Computed values

At the r2SCAN level, Li3Mn2Ni2O8 (P-1) shows a maximum site-projected spin moment of 2.910 Bohr magnetons.
According to PBE, a sheet of ordered W0.5Mo0.5Se1.5Te0.5 has a me* of 0.49 mₑ.
Experiment gives ZnS (P63mc) a = 3.81, c = 12.45 Å (4H). Experiment gives ZnS (wurtzite, P63mc) a density of 4.1 g/cm³ (300 K). According to PBEsol, 4H-ZnS (P63mc) has a unit-cell edge length a of 3.787 Å, a unit cell dimension c of 12.40 Å, a D_calc of 4.204 g/cm3, an average nearest-neighbor distance ⟨dNN⟩ of 2.320 Å, a shortest S–X distance (X in the first shell) of 2.319 Å and a longest center-to-vertex distance in the S coordination polyhedron of 2.325 Å.
At the PBEsol level, Pb2FeBiO6 (Fm-3m) (P = 7.5 GPa) (remark: not the ground state) shows an atomic volume of 13 Å³/atom.
According to HSEsol, VSeO5 (Pnma) has a maximum site-projected spin moment of 0.868 Bohr magnetons.
According to PBE+U, MgMnTi2O6 (R3) has a magnetization M of 0.5 μ_B/atom.
At the PET-OMat-S (machine-learned potential) level, BiCuSeO (P4/nmm) shows an atomic volume of 18 Å³/atom.
At the PBE+U level, DyGdPt (Pnma) shows a unit-cell edge length a of 7.201 Å, a lattice parameter b of 4.801 Å and a unit cell dimension c of 8.931 Å.
According to HSE06@PBE, LuGa2AlS6 (R3) (+1.5% biaxial strain in the (0001) plane) has a computed lowest direct band-gap energy E_dir of 2.045 eV.
According to PET-MAD-S 1.6 (machine-learned potential), TiRu2Ag (P4/mmm) has a Hill shear modulus of 54.06 GPa, a Young's modulus (Voigt–Reuss–Hill average) of 146.2 GPa, an elastic stiffness coefficient c11 of 253.2 GPa, an elastic stiffness coefficient c12 of 137.4 GPa, an elastic stiffness coefficient c13 of 139.6 GPa and an elastic stiffness coefficient c33 of 177.6 GPa.
At the r²SCAN+D3(BJ) level, Cs4CdAsP (R3m) shows a computed band gap of 1.0 eV.
According to PBEsol, Cr3Se4 (C2/m) (spin-unpolarized) has an electronic DOS in a window of about ±0.4 eV centered on the Fermi energy of 0.925 states/eV per atom and an energy relative to the FM-initialized state of 158.6 meV per Cr atom.
At the SevenNet-0 (machine-learned potential) level, PdNi3Si2 (P-3m1) (at 3 GPa) shows an atomic volume of 12 Å³/atom.
At the r2SCAN level, ordered Hf0.25Zr0.5Ti0.25N (Cmmm) shows an electronic DOS in a window of about ±0.4 eV centered on the Fermi energy of 0.365 states/eV per atom.
At the HSE06@PBE level, a sheet of GeS shows an ionization energy of 4.8 eV.
At the WC level, NiCu (R-3m) (keeping the TiCu lattice) (remark: doubtful: the average over energy may be far from the value at the Fermi level itself, and can even change the other way) shows an electronic DOS in a window of about ±0.2 eV centered on the Fermi energy of 1.352 states/eV per atom.